1. Pb4Te4SeS [P2/m, monoclinic]: LDA V/N 29 Å^3/atom